We ran r²SCAN on the (11-22) face of Rh₃Sn₂ (#164) and found that its specific surface energy is 1.35 J m⁻². When the (0 0 1) face of lithium zirconate (#12) is calculated with r²SCAN (remark: may be polar), the specific surface energy is 2.62 J m⁻².